First-principles data

Q: What does r2SCAN+rVV10 give for monoclinic CsI4Li3 (Pm, #6)?
A: The volume is 35.9 Å³/atom.